First-principles data

the calcium tin nitride Ca2SnN (Cmcm) was studied in r²SCAN, where its average volume per atom equals 21.7 A^3/atom. Within r²SCAN+rVV10, AsLa4P2S (Imma) is found to have a perceptual lightness L* of 61, a CIE 1976 a* coordinate of 0.00, a CIELAB b* of 1 and a chroma in the CIE L*a*b* colour space of 1. BrCeCl3 (C2/m) was studied in HSE06, where its computed minimum direct band gap equals 1.79 eV, its computed band gap with SOC equals 1.58 eV and its computed smallest direct gap including spin–orbit coupling (SOC) equals 1.60 eV. Within r²SCAN, V5Mn4Ru intermetallic (P4/mmm) is found to have a magnetic polarization J of 0.034 T and an electron spin polarisation at ε_F of -2 %.